At the HSE06 level, CaBaAsI in Pmm2, no. 25 shows a calculated energy band gap of 1.24 eV.